Q: What does DFT (PBE) give for orthorhombic Ba2ZrTiO6 (space group Amm2, #38) (+0.5% uniaxial strain along [100])?
A: The CBM effective mass is 0.74 m_e.

Task: estimate the DFT (LDA) result for SrSnO2 (space group P4mm).
Answer: CBM effective mass 0.36 m_e

Task: estimate the rSCAN result for aragonite-type SrCO3.
Answer: CBM effective mass 1.00 m_e

Q: What does DFT (PBEsol) give for tetragonal ordered W0.5Mo0.5O3 (space group P4cc, #103) (-2% biaxial strain in the (110) plane) (remark: doubtful)?
A: The CBM effective mass is 0.26 m_e.

Task: estimate the optB86b-vdW result for a two-dimensional (2D) nanosheet of InSbSe3 (on the lattice of BiSbSe3).
Answer: CBM effective mass 0.15 m_e

Task: estimate the GLLB-SC result for defect chalcopyrite CdGa2Te4.
Answer: CBM effective mass 0.13 m_e

Q: What does LDA+U give for rhombohedral LiNbO3 (space group R3c, #161) (remark: doubtful)?
A: The CBM effective mass is 1.26 m_e.

Task: estimate the DFT (PBEsol) result for monoclinic ordered Ge0.5Si0.5O2 (space group P2_1, #4) (+2% biaxial strain in the (001) plane).
Answer: CBM effective mass 0.55 m_e